At the r2SCAN+rVV10 level, the (20-21) surface of breithauptite (NiSb) in P63/mmc (no spin) shows a surface energy of 1.14 J/m².
At the HSE06 hybrid DFT level, SnPdF8 in C2/m shows a computed band gap of 2.82 eV.